compound & space group & case & theory & result \\
\hline
tellurium-I & - & -2.25% [11$\bar{2}$0] uniaxial strain, lateral dimensions fixed & PET-OMAD-S (machine-learned potential) & softest optical mode frequency at q = 0 (negative if unstable) 62.60 cm^-1 \\
ZnCl$_2$ (zinc(II) chloride) & - & 2D form & AM05 & CBM depth below vacuum 2.91 eV \\
Sn$_2$Ag & P6/mmm & at 2 GPa & r²SCAN & mean atomic volume 23.4 A^3/atom \\
TiAlPbLaO$_6$ & F$\bar{4}$3m & - & MACE-MPA-0 (machine-learned potential) & mean atomic volume 11.8 A^3/atom \\